Relaxed structures from a DFT study of these cases:
- an N vacancy with added H near the interface of Si3N4 on the polar faces of GaN
- an N vacancy near the interface of Si3N4 on the polar faces of GaN

They can include metastable forms and reference structures, such as a clean host or a free molecule. Learned potentials proposed many of the starting structures, and made any amorphous part.

A periodic cell (Ga75H22N145Si50, charge +2), relaxed in r2SCAN:
292
Lattice="11.4786 0 0 -0.4415 11.4701 0 -0.2932 -0.2245 23.9293" pbc="T T T"
H 7.192 10.328 0.03
N 10.163 1.224 0.449
N 0.039 6.618 0.548
N 9.187 4.393 0.689
N 1.684 0.432 0.85
N 6.991 1.968 0.797
N 3.847 2.712 0.837
N 0.766 3.556 0.839
N 6.13 4.979 0.752
N 2.164 8.859 0.834
N 10.535 9.632 0.783
N 4.31 11.092 0.794
N 3.056 5.779 0.862
N 8.3 7.353 0.923
N 5.26 8.08 0.889
N 7.409 10.407 1.013
Ga 8.735 2.498 1.246
Ga 10.13 7.836 1.338
Ga 9.225 10.969 1.307
Ga 0.399 1.676 1.363
Ga 5.694 3.177 1.406
Ga 10.953 4.869 1.414
Ga 7.844 5.558 1.449
Ga 4.752 6.263 1.402
Ga 1.785 7.032 1.364
Ga 0.835 10.182 1.381
Ga 6.528 0.283 1.459
Ga 3.372 0.903 1.453
Ga 2.585 4.087 1.453
Ga 6.993 8.615 1.549
Ga 3.913 9.338 1.492
N 0.338 1.758 3.338
N 8.778 2.523 3.267
N 10.952 4.846 3.335
N 10.088 7.858 3.308
N 9.201 10.95 3.293
N 6.518 0.217 3.408
N 3.459 0.966 3.406
N 5.642 3.28 3.368
N 2.557 4.019 3.4
N 7.858 5.562 3.375
N 4.802 6.332 3.38
N 1.68 7.103 3.353
N 3.895 9.377 3.413
N 0.797 10.135 3.363
N 6.984 8.625 3.457
Ga 1.663 0.468 3.965
Ga 10.068 1.255 3.97
Ga 6.997 2.018 3.953
Ga 3.887 2.757 4.012
Ga 0.789 3.531 3.982
Ga 9.194 4.285 3.972
Ga 6.086 5.049 4.015
Ga 3.014 5.822 3.97
Ga -0.068 6.615 4
Ga 8.33 7.348 4.003
Ga 5.214 8.095 4.049
Ga 2.107 8.876 4.01
Ga 10.508 9.66 3.957
Ga 7.435 10.438 3.991
Ga 4.328 11.172 4.041
N 10.052 1.261 5.938
N 6.977 2.022 5.932
N 0.782 3.553 5.944
N 9.185 4.309 5.933
N 3.002 5.835 5.947
N 10.489 9.673 5.932
N 7.414 10.435 5.95
N 1.654 0.493 5.95
N 3.876 2.785 5.969
N 6.085 5.066 5.969
N -0.093 6.608 5.955
N 8.306 7.369 5.955
N 5.2 8.12 5.992
N 2.105 8.902 5.972
N 4.316 11.187 5.99
Ga 6.532 0.242 6.575
Ga 3.425 1.005 6.57
Ga 0.335 1.778 6.573
Ga 8.729 2.532 6.573
Ga 5.644 3.279 6.582
Ga 2.548 4.06 6.587
Ga 10.946 4.82 6.579
Ga 7.853 5.581 6.558
Ga 4.757 6.333 6.603
Ga 1.684 7.105 6.567
Ga 10.066 7.892 6.566
Ga 6.971 8.65 6.571
Ga 3.876 9.4 6.589
Ga 0.775 10.183 6.569
Ga 9.168 10.953 6.565
N 6.509 0.242 8.546
N 3.419 1.027 8.527
N 8.715 2.554 8.54
N 5.629 3.285 8.548
N 10.943 4.837 8.548
N 7.837 5.602 8.513
N 1.68 7.117 8.524
N 10.056 7.916 8.53
N 6.951 8.66 8.536
N 3.867 9.401 8.546
N 9.14 10.975 8.532
N 0.322 1.804 8.551
N 2.536 4.072 8.563
N 4.753 6.34 8.574
N 0.761 10.197 8.576
Ga 1.663 0.55 9.13
Ga 9.162 4.347 9.132
Ga -0.087 6.635 9.125
Ga 8.283 7.385 9.116
Ga 2.105 8.89 9.122
Ga 10.437 9.709 9.134
Ga 4.28 11.204 9.131
Ga 10.035 1.283 9.167
Ga 6.955 2.023 9.172
Ga 3.858 2.802 9.193
Ga 0.788 3.573 9.224
Ga 6.087 5.059 9.158
Ga 2.981 5.846 9.21
Ga 5.194 8.129 9.172
Ga 7.384 10.438 9.171
N 1.647 0.555 11.116
N 10.006 1.308 11.122
N 9.152 4.404 11.094
N 6.099 5.036 11.137
N -0.08 6.679 11.063
N 8.298 7.411 11.06
N 2.063 8.918 11.125
N 4.226 11.185 11.066
N 6.956 2.007 11.152
N 3.843 2.812 11.159
N 0.778 3.595 11.24
N 2.967 5.88 11.181
N 5.171 8.127 11.157
N 10.409 9.779 11.183
N 7.363 10.428 11.153
Ga 0.745 10.235 11.384
Ga 6.422 0.206 11.702
Ga 8.718 2.62 11.716
Ga 10.921 4.922 11.676
Ga 7.826 5.67 11.697
Ga 4.754 6.316 11.749
Ga 10.069 7.933 11.671
Ga 6.949 8.634 11.748
Ga 3.836 9.416 11.703
Ga 3.414 1.019 11.818
Ga 0.291 1.785 11.82
Ga 5.616 3.241 11.755
Ga 1.642 7.145 11.823
Ga 9.048 11.067 11.818
Ga 2.56 4.105 11.915
H 0.222 1.514 13.35
H 3.507 0.996 13.387
N 6.108 0.005 13.544
N 8.871 3.006 13.59
N 10.7 5.262 13.63
N 5.063 6.016 13.632
N 10.121 7.906 13.581
N 7.092 8.268 13.631
N 3.686 9.11 13.723
N 2.924 4.279 13.792
N 1.388 7.295 13.752
N 9.041 -0.028 13.894
N 5.558 3.063 13.872
N 7.96 5.928 13.896
H 4.534 8.582 13.934
H -0.142 4.548 14.046
H 6.538 3.318 14.051
H 3.915 10.035 14.115
Si 9.072 4.608 14.204
Si 8.604 7.656 14.204
Si -0.187 6.869 14.302
H 0.449 2.637 14.401
Si 4.524 4.552 14.363
Si 6.316 6.85 14.351
H 9.347 10.934 14.407
Si 5.665 1.305 14.629
Si 6.975 11.13 14.601
Si 8.864 1.694 14.708
Si 2.291 8.406 14.695
N 0.551 3.368 15.112
N 7.305 1.326 15.295
Si 2.171 3.866 15.266
N 1.636 0.598 15.432
Si 1.073 10.335 15.41
N 10.816 10.449 15.738
N 10.183 1.732 15.84
N 3.373 2.686 15.815
N 9.221 4.258 15.835
N 4.702 0.399 15.907
N 5.926 7.466 15.934
N 8.629 8.008 15.889
N 6.614 10.128 15.91
N -0.334 6.795 16.04
N 4.725 4.774 16.077
Si -0.025 0.658 16.215
Si 10.657 3.366 16.192
N 2.912 7.928 16.229
Si 3.065 1.11 16.258
N 1.971 5.211 16.391
H 9.115 5.016 16.503
Si 7.137 8.597 16.482
Si 4.526 7.797 16.867
Si 5.338 10.811 16.941
Si 4.544 3.283 16.979
Si 9.899 7.605 16.972
H 6.476 2.051 17.093
N 1.432 9.978 17.112
Si 3.464 5.346 17.211
Si 0.535 5.704 17.18
Si -0.242 10.152 17.42
N 4.391 9.453 17.512
N -0.355 4.152 17.613
N 5.708 2.313 17.713
Si 2.663 9.049 17.726
N 2.602 1.316 17.89
H 6.876 6.005 17.853
N -0.099 0.292 17.982
N 10.405 8.879 18.039
N 9.454 6.407 18.1
N 4.144 6.624 18.106
N 6.892 0.083 18.186
N 3.503 3.947 18.183
N 7.173 8.746 18.181
H 2.153 0.534 18.344
N 0.667 6.7 18.61
Si 7.982 5.956 18.818
H 8.701 2.116 18.875
Si 2.701 2.671 18.932
Si 7.425 10.34 18.918
N 9.689 2.168 19.097
Si 10.106 3.843 19.062
Si 5.918 1.232 19.162
Si 10.412 0.655 19.417
N 8.406 4.388 19.351
Si 10.623 6.474 19.404
N 2.215 8.763 19.427
N 9.034 10.645 19.527
Si 6.558 8.094 19.742
Si 10.156 9.26 19.723
Si 4.341 6.221 19.842
N 5.002 -0.14 19.95
N 1.354 2.971 19.98
Si 1.666 7.198 19.995
N 3.897 2.223 20.062
N 10.984 4.928 20.078
N 5.479 4.845 20.157
N 2.628 5.793 20.288
N 7.545 6.822 20.262
N 4.949 7.878 20.284
N 6.686 9.719 20.342
N 6.454 2.423 20.366
Si 7.154 3.997 20.444
N 9.945 7.722 20.358
N 2.184 0.27 20.51
Si 1.177 4.596 20.631
Si 1.774 10.01 20.634
Si 4.939 3.312 20.748
N 0.027 9.845 20.654
Si 3.816 0.687 20.8
Si 4.823 9.686 20.836
N 11.028 0.897 21.141
Si 1.168 1.546 21.07
H -0.319 10.68 21.148
Si 8.732 7.325 21.499
H 0.23 8.187 21.547
N 0.753 7.312 21.584
N 3.183 9.839 21.723
Si 7.302 10.06 21.944
N 8.396 0.253 22.149
N 7.382 4.271 22.178
N 0.807 4.787 22.332
N 8.247 8.709 22.336
N 4.531 3.605 22.393
N 9.578 5.978 22.369
N 5.57 10.12 22.428
H 7.592 0.794 22.491
N 4.115 0.918 22.47
Si 9.828 1.23 22.507
N 1.7 2.261 22.548
N 10.139 3.002 22.519
H 5.505 6.095 22.538
Si -0.133 6.194 22.664
Si 8.986 4.361 22.844
Si 5.797 4.702 22.931
Si 3.45 2.381 23.048
Si 0.398 3.315 23.048
Si 4.088 10.81 22.98
H 1.933 8.632 23.742
H 10.17 9.39 23.69
H 7.951 7.292 23.842
H 5.001 7.913 23.798

A periodic cell (Ga75H22N145Si50, charge +2), relaxed in r2SCAN:
292
Lattice="11.4786 0 0 -0.4415 11.4701 0 -0.2932 -0.2245 23.9293" pbc="T T T"
H 7.174 10.338 0.035
N 10.152 1.229 0.468
N 0.033 6.623 0.544
N 9.179 4.404 0.693
N 1.676 0.436 0.847
N 6.981 1.972 0.803
N 3.837 2.713 0.843
N 0.759 3.56 0.845
N 6.115 4.98 0.753
N 2.157 8.863 0.834
N 10.527 9.637 0.784
N 4.299 11.101 0.795
N 3.047 5.779 0.859
N 8.291 7.356 0.92
N 5.25 8.083 0.89
N 7.398 10.412 1.017
Ga 8.721 2.508 1.261
Ga 10.122 7.838 1.338
Ga 9.214 10.967 1.319
Ga 0.396 1.68 1.375
Ga 5.683 3.179 1.415
Ga 10.946 4.875 1.42
Ga 4.741 6.267 1.407
Ga 1.779 7.034 1.365
Ga 0.828 10.186 1.384
Ga 6.519 0.287 1.467
Ga 3.361 0.905 1.463
Ga 2.579 4.091 1.464
Ga 7.83 5.564 1.45
Ga 3.906 9.343 1.494
Ga 6.984 8.617 1.551
N 0.336 1.755 3.346
N 8.773 2.522 3.273
N 10.949 4.845 3.339
N 1.676 7.1 3.349
N 10.085 7.855 3.304
N 9.195 10.948 3.295
N 6.511 0.215 3.415
N 3.454 0.963 3.414
N 5.633 3.277 3.375
N 2.554 4.017 3.409
N 7.852 5.561 3.374
N 4.795 6.33 3.381
N 3.891 9.378 3.414
N 0.793 10.135 3.363
N 6.979 8.623 3.457
Ga 1.661 0.462 3.98
Ga 10.064 1.251 3.976
Ga 6.991 2.016 3.959
Ga 3.881 2.751 4.026
Ga 0.784 3.53 3.987
Ga 9.19 4.287 3.976
Ga 6.081 5.048 4.017
Ga 3.007 5.823 3.979
Ga -0.07 6.616 4.005
Ga 8.327 7.346 4.004
Ga 2.102 8.872 4.009
Ga 10.505 9.655 3.959
Ga 7.43 10.436 3.996
Ga 5.209 8.094 4.052
Ga 4.321 11.169 4.054
N 10.053 1.25 5.939
N 6.976 2.014 5.934
N 0.782 3.546 5.946
N 9.186 4.303 5.934
N 10.489 9.664 5.923
N 1.658 0.481 5.964
N 3.874 2.769 5.988
N 6.083 5.059 5.966
N 2.996 5.832 5.952
N -0.091 6.606 5.956
N 8.306 7.363 5.95
N 5.196 8.114 5.993
N 2.104 8.893 5.962
N 7.415 10.43 5.952
N 4.312 11.179 6.007
Ga 6.534 0.234 6.578
Ga 3.422 0.991 6.6
Ga 0.336 1.769 6.573
Ga 8.731 2.524 6.572
Ga 5.648 3.274 6.583
Ga 2.546 4.056 6.586
Ga 10.949 4.82 6.58
Ga 7.851 5.577 6.559
Ga 4.754 6.324 6.606
Ga 1.682 7.109 6.587
Ga 10.065 7.889 6.574
Ga 6.97 8.642 6.57
Ga 3.864 9.385 6.597
Ga 0.773 10.161 6.576
Ga 9.175 10.937 6.574
N 0.328 1.787 8.546
N 8.718 2.539 8.534
N 5.639 3.276 8.55
N 10.96 4.832 8.542
N 7.839 5.593 8.505
N 1.684 7.128 8.542
N 10.058 7.909 8.526
N 6.95 8.651 8.527
N 9.154 10.95 8.536
N 6.514 0.231 8.552
N 3.419 1.001 8.594
N 2.542 4.064 8.563
N 4.751 6.321 8.568
N 3.853 9.379 8.551
N 0.761 10.164 8.553
Ga 1.616 0.482 9.13
Ga 9.174 4.342 9.118
Ga -0.086 6.64 9.136
Ga 8.289 7.378 9.118
Ga 4.31 11.148 9.122
Ga 10.04 1.263 9.15
Ga 6.962 2.013 9.177
Ga 3.873 2.817 9.165
Ga 0.793 3.558 9.217
Ga 6.096 5.056 9.168
Ga 2.974 5.847 9.213
Ga 5.192 8.112 9.16
Ga 2.091 8.9 9.209
Ga 10.465 9.689 9.189
Ga 7.395 10.422 9.166
N 8.291 7.4 11.043
N 1.616 0.497 11.117
N 10.029 1.28 11.105
N 9.178 4.388 11.052
N 6.099 5.017 11.134
N -0.078 6.689 11.07
N 5.181 8.098 11.117
N 7.354 10.427 11.147
N 4.253 11.116 11.114
N 6.967 1.997 11.159
N 3.865 2.793 11.196
N 0.798 3.573 11.23
N 2.96 5.856 11.175
N 2.074 8.927 11.195
N 10.422 9.751 11.178
Ga 3.4 0.977 11.392
Ga 10.943 4.921 11.644
Ga 6.445 0.208 11.734
Ga 8.754 2.611 11.666
Ga 7.841 5.649 11.73
Ga 4.758 6.292 11.731
Ga 10.043 7.923 11.715
Ga 6.955 8.615 11.715
Ga 0.299 1.774 11.794
Ga 5.655 3.246 11.791
Ga 1.646 7.138 11.85
Ga 3.859 9.315 11.804
Ga 0.726 10.198 11.798
Ga 9.067 11.027 11.769
Ga 2.555 4.107 11.941
H 0.283 1.497 13.345
H 0.632 10.293 13.415
N 9.019 2.968 13.524
N 6.075 0.068 13.581
N 10.854 5.222 13.605
N 8.11 5.783 13.649
N 4.971 6.146 13.631
N 9.997 7.846 13.625
N 6.972 8.303 13.615
N 2.943 4.255 13.815
N 1.391 7.284 13.78
N 9.032 -0.008 13.879
N 5.602 3.152 13.89
N 3.986 8.763 13.852
H 0.053 4.556 13.991
H 6.572 3.446 14.071
Si 9.202 4.59 14.087
Si 8.406 7.434 14.165
Si 5.478 7.645 14.239
H 4.241 9.689 14.229
H 1.913 0.991 14.265
Si -0.211 6.881 14.285
H 9.343 10.926 14.336
Si 4.549 4.671 14.373
H 0.444 2.554 14.451
Si 8.863 1.714 14.636
Si 6.975 11.15 14.61
Si 5.742 1.388 14.696
Si 2.37 8.33 14.745
N 2.376 0.365 14.91
N 0.606 3.217 15.213
Si 1.186 10.334 15.202
N 7.354 1.375 15.293
Si 2.211 3.826 15.297
N 9.279 4.32 15.744
N -0.51 10.687 15.738
N 3.455 2.665 15.818
N 10.011 1.811 15.938
N 5.75 7.641 15.936
N 8.531 7.865 15.874
N 4.889 0.462 16.019
N -0.34 6.791 16.032
N 6.698 10.17 15.954
N 4.708 4.825 16.093
Si 3.248 1.056 16.226
Si 10.656 3.414 16.199
H 9.126 5.099 16.372
N 1.961 5.191 16.4
N 2.868 7.931 16.366
Si 10.955 0.628 16.514
Si 7.104 8.574 16.474
Si 9.869 7.592 16.924
Si 4.579 3.328 16.992
Si 4.48 7.862 17.006
N 1.549 10.179 17.029
Si 5.417 10.838 16.999
H 6.532 2.13 17.141
Si 3.458 5.376 17.224
Si 0.527 5.719 17.173
Si -0.086 10.184 17.401
N -0.38 4.162 17.635
N 4.381 9.532 17.581
Si 2.66 9.151 17.727
N 2.539 1.32 17.785
N 5.763 2.397 17.758
H 6.869 6.019 17.835
N 10.452 8.928 17.941
N -0.166 0.265 18.107
N 9.45 6.43 18.101
N 6.936 0.12 18.238
N 3.496 3.957 18.18
N 4.162 6.616 18.166
N 7.145 8.748 18.186
H 2.19 0.522 18.289
N 0.658 6.705 18.61
Si 7.976 5.965 18.803
H 8.689 2.111 18.874
Si 2.689 2.662 18.885
Si 7.413 10.33 18.947
Si 10.084 3.846 19.081
Si 5.918 1.266 19.189
N 9.664 2.158 19.155
N 8.39 4.395 19.35
Si 10.618 6.472 19.397
N 2.173 8.802 19.399
Si 10.341 0.646 19.567
N 9.016 10.614 19.563
Si 10.169 9.261 19.659
Si 6.54 8.087 19.757
Si 4.33 6.22 19.88
N 5.007 -0.134 19.96
N 3.915 2.205 20.001
N 1.364 2.969 19.975
Si 1.653 7.214 19.98
N 10.975 4.93 20.085
N 5.467 4.847 20.179
N 2.611 5.805 20.3
N 7.54 6.821 20.259
N 9.937 7.74 20.321
N 4.935 7.88 20.319
N 6.451 2.434 20.408
N 6.669 9.711 20.36
N 2.174 0.287 20.49
Si 7.139 4.017 20.458
Si 1.175 4.603 20.63
N 0.022 9.855 20.618
Si 1.765 10.027 20.63
Si 4.923 3.309 20.746
Si 3.811 0.69 20.792
Si 4.818 9.693 20.847
Si 1.167 1.557 21.077
N 11.023 0.894 21.201
H -0.346 10.645 21.162
Si 8.734 7.341 21.485
H 0.204 8.194 21.532
N 0.738 7.326 21.573
N 3.168 9.854 21.72
Si 7.295 10.062 21.957
N 8.389 0.263 22.15
N 7.37 4.295 22.188
N 0.801 4.793 22.332
N 8.245 8.714 22.338
H 7.571 0.816 22.435
N 4.503 3.608 22.387
N 9.576 5.994 22.359
N 5.558 10.131 22.439
N 4.096 0.928 22.463
N 10.126 3.012 22.531
H 5.471 6.099 22.544
Si 9.81 1.244 22.56
N 1.689 2.27 22.552
Si -0.137 6.203 22.662
Si 8.975 4.379 22.851
Si 5.776 4.707 22.933
Si 4.075 10.823 22.983
Si 3.435 2.386 23.057
Si 0.388 3.325 23.055
H 1.926 8.637 23.742
H 10.158 9.394 23.692
H 7.942 7.296 23.839
H 4.991 7.914 23.8

A periodic cell (Ga75H22N145Si50, charge +1, net moment 1 μB), relaxed in r2SCAN:
292
Lattice="11.4786 0 0 -0.4415 11.4701 0 -0.2932 -0.2245 23.9293" pbc="T T T"
H 7.207 10.345 0.027
N 10.152 1.251 0.487
N 0.036 6.639 0.545
N 9.183 4.431 0.687
N 6.991 1.986 0.806
N 3.85 2.726 0.848
N 6.127 4.994 0.75
N 2.163 8.871 0.833
N 10.533 9.652 0.786
N 4.311 11.105 0.789
N 1.683 0.448 0.852
N 0.764 3.576 0.856
N 3.054 5.788 0.864
N 8.299 7.373 0.913
N 5.258 8.091 0.887
N 7.41 10.422 1.013
Ga 8.729 2.528 1.265
Ga 10.13 7.852 1.338
Ga 9.223 10.981 1.327
Ga 0.405 1.694 1.381
Ga 5.694 3.192 1.416
Ga 10.949 4.891 1.422
Ga 4.749 6.274 1.405
Ga 1.782 7.042 1.365
Ga 0.835 10.195 1.385
Ga 6.53 0.297 1.46
Ga 3.373 0.914 1.457
Ga 2.586 4.098 1.468
Ga 7.837 5.581 1.452
Ga 6.992 8.629 1.547
Ga 3.913 9.35 1.491
N 8.782 2.527 3.278
N 10.954 4.849 3.343
N 10.092 7.859 3.306
N 9.204 10.952 3.303
N 6.521 0.216 3.409
N 3.462 0.964 3.409
N 0.343 1.758 3.351
N 5.644 3.281 3.375
N 2.56 4.019 3.412
N 7.86 5.566 3.376
N 4.803 6.332 3.38
N 1.682 7.103 3.352
N 3.898 9.378 3.411
N 0.801 10.137 3.363
N 6.987 8.626 3.454
Ga 1.669 0.464 3.982
Ga 10.073 1.254 3.985
Ga 6.999 2.016 3.962
Ga 3.89 2.753 4.025
Ga 0.791 3.531 3.995
Ga 9.196 4.29 3.983
Ga 6.089 5.051 4.021
Ga 3.015 5.824 3.981
Ga -0.064 6.619 4.011
Ga 8.335 7.35 4.009
Ga 2.109 8.875 4.014
Ga 10.514 9.658 3.968
Ga 7.437 10.437 4
Ga 4.331 11.17 4.05
Ga 5.217 8.095 4.053
N 6.985 2.005 5.935
N 9.193 4.295 5.94
N 10.5 9.658 5.933
N 1.664 0.476 5.961
N 10.063 1.242 5.95
N 3.882 2.766 5.979
N 0.788 3.534 5.954
N 6.093 5.053 5.966
N 3.003 5.825 5.952
N -0.085 6.598 5.961
N 8.316 7.357 5.954
N 5.205 8.106 5.991
N 2.109 8.888 5.967
N 7.423 10.422 5.954
N 4.322 11.172 5.995
Ga 6.538 0.224 6.587
Ga 3.431 0.984 6.597
Ga 0.348 1.755 6.593
Ga 8.738 2.514 6.582
Ga 5.655 3.266 6.588
Ga 2.555 4.047 6.592
Ga 10.956 4.81 6.588
Ga 7.86 5.569 6.567
Ga 4.762 6.316 6.609
Ga 1.69 7.101 6.593
Ga 10.075 7.882 6.588
Ga 6.978 8.634 6.577
Ga 3.874 9.382 6.601
Ga 0.783 10.161 6.595
Ga 9.181 10.927 6.584
N 8.727 2.517 8.544
N 5.645 3.261 8.543
N 7.85 5.574 8.509
N 1.689 7.107 8.544
N 10.07 7.896 8.539
N 6.961 8.63 8.529
N 3.864 9.369 8.545
N 9.16 10.93 8.544
N 6.518 0.211 8.551
N 3.429 0.991 8.557
N 0.34 1.761 8.577
N 2.546 4.046 8.561
N 10.965 4.814 8.551
N 4.758 6.303 8.568
N 0.774 10.164 8.573
Ga 9.179 4.32 9.134
Ga 8.298 7.357 9.132
Ga 4.296 11.151 9.15
Ga 1.673 0.478 9.178
Ga 10.04 1.235 9.162
Ga 6.959 1.992 9.18
Ga 3.877 2.783 9.19
Ga 0.803 3.543 9.214
Ga 6.104 5.035 9.175
Ga 2.982 5.823 9.219
Ga -0.078 6.62 9.15
Ga 5.197 8.097 9.159
Ga 2.106 8.883 9.204
Ga 10.477 9.679 9.211
Ga 7.397 10.403 9.179
N 10.021 1.236 11.14
N 3.874 2.795 11.144
N 9.187 4.349 11.064
N 6.117 5 11.138
N -0.071 6.647 11.082
N 8.303 7.365 11.054
N 5.186 8.066 11.111
N 7.364 10.389 11.15
N 4.248 11.102 11.09
N 1.669 0.499 11.163
N 6.962 1.966 11.152
N 2.959 5.825 11.18
N 2.089 8.895 11.177
N 10.435 9.73 11.2
N 0.799 3.535 11.265
Ga 6.437 0.165 11.721
Ga 3.465 0.991 11.736
Ga 0.305 1.728 11.668
Ga 8.731 2.578 11.692
Ga 10.941 4.886 11.676
Ga 4.762 6.262 11.732
Ga 10.054 7.895 11.724
Ga 6.956 8.577 11.723
Ga 5.644 3.226 11.78
Ga 7.855 5.612 11.758
Ga 1.656 7.116 11.848
Ga 3.876 9.31 11.776
Ga 0.757 10.178 11.782
Ga 9.057 10.976 11.848
Ga 2.585 4.062 11.946
H 3.741 1.112 13.295
H 0.769 10.28 13.377
H 0.082 1.15 13.505
N 8.966 2.906 13.533
N 6.093 0.005 13.564
N 10.884 5.138 13.644
N 4.942 6.098 13.635
N 9.999 7.774 13.622
N 6.962 8.218 13.609
N 8.135 5.713 13.68
N 2.913 4.182 13.834
N 1.39 7.279 13.773
N 3.995 8.726 13.838
N 9.014 -0.087 13.882
N 5.585 3.125 13.879
H 0.077 4.448 13.994
H 6.552 3.414 14.076
Si 9.211 4.5 14.126
H 2.602 0.837 14.154
Si 8.405 7.374 14.173
Si 5.464 7.592 14.243
H 4.272 9.648 14.213
Si -0.202 6.829 14.292
Si 4.517 4.622 14.376
H 9.323 10.907 14.422
Si 5.684 1.338 14.637
Si 6.967 11.127 14.614
Si 8.862 1.663 14.698
Si 2.388 8.32 14.722
N 2.098 0.538 15.001
Si 0.244 1.143 15.085
Si 1.201 10.303 15.199
N 7.305 1.337 15.296
N 0.677 2.884 15.318
Si 2.181 3.699 15.311
N -0.454 10.863 15.531
N 10.152 1.641 15.799
N 9.316 4.201 15.777
N 3.466 2.615 15.862
N 5.701 7.621 15.948
N 8.51 7.856 15.859
N 6.638 10.133 15.934
N 4.79 0.387 15.967
N -0.358 6.766 16.021
N 4.683 4.802 16.095
Si 10.678 3.23 16.23
Si 3.192 1.03 16.324
H 9.212 4.999 16.393
N 1.916 5.13 16.36
N 2.807 7.941 16.361
Si 7.074 8.551 16.456
Si 9.882 7.647 16.894
Si 4.561 3.32 17.008
Si 4.418 7.87 17.011
N 1.465 10.241 16.989
Si 5.364 10.805 16.971
H 6.471 2.068 17.096
Si 3.408 5.357 17.197
Si 0.487 5.671 17.152
Si -0.253 10.484 17.222
N 11.083 4.123 17.636
N 4.311 9.534 17.582
N 5.73 2.351 17.741
Si 2.558 9.188 17.7
H 6.862 6.061 17.835
N 10.433 9.066 17.802
N 2.462 1.316 17.857
N 9.457 6.472 18.071
N 4.105 6.606 18.148
N 6.905 0.104 18.198
N 3.467 3.956 18.186
N 7.131 8.756 18.165
N -0.057 0.162 18.438
H 2.098 0.533 18.379
N 0.658 6.713 18.568
H 8.746 2.104 18.793
Si 7.988 6.007 18.782
Si 2.648 2.686 18.924
Si 7.418 10.341 18.895
Si 10.081 3.869 19.082
Si 5.939 1.258 19.17
N 9.654 2.197 19.24
N 8.382 4.431 19.322
Si 10.62 6.513 19.363
N 2.128 8.828 19.39
N 9.03 10.665 19.519
Si 10.361 0.706 19.646
Si 10.265 9.344 19.563
Si 6.549 8.111 19.74
Si 4.312 6.233 19.857
N 5.008 -0.103 19.959
N 3.869 2.243 20.041
N 1.323 2.985 20.008
Si 1.637 7.227 19.956
N 10.963 4.973 20.077
N 5.46 4.868 20.166
N 7.561 6.857 20.249
N 9.955 7.817 20.24
N 2.597 5.82 20.297
N 4.94 7.9 20.287
N 6.694 9.742 20.335
N 6.441 2.455 20.38
Si 7.139 4.041 20.432
N 2.174 0.3 20.534
Si 1.153 4.629 20.635
Si 4.92 3.329 20.738
N 0.029 9.826 20.734
Si 1.75 10.041 20.651
Si 3.81 0.715 20.801
Si 4.821 9.713 20.829
Si 1.164 1.565 21.117
N 11.021 0.909 21.286
H -0.351 10.622 21.255
Si 8.774 7.409 21.438
H 0.212 8.221 21.513
N 0.728 7.334 21.555
N 3.183 9.863 21.713
Si 7.311 10.095 21.937
N 8.392 0.299 22.149
N 7.38 4.312 22.17
N 0.794 4.816 22.338
N 9.582 6.043 22.341
N 8.277 8.761 22.32
H 7.563 0.857 22.383
N 4.524 3.623 22.39
N 5.574 10.145 22.42
N 4.113 0.942 22.473
N 10.131 3.047 22.548
H 5.487 6.116 22.544
Si 9.811 1.276 22.587
N 1.705 2.298 22.575
Si -0.137 6.232 22.651
Si 8.983 4.42 22.837
Si 5.792 4.722 22.926
Si 4.09 10.831 22.974
Si 3.451 2.404 23.059
Si 0.394 3.35 23.065
H 1.929 8.645 23.74
H 10.162 9.41 23.693
H 7.958 7.3 23.83
H 4.999 7.92 23.797
